First-principles data

Crystal  Space group  Method  Heat of formation [eV per atom]
PdV4  I4/mmm  PET-MAD-S 1.6 (machine-learned potential)  -0.11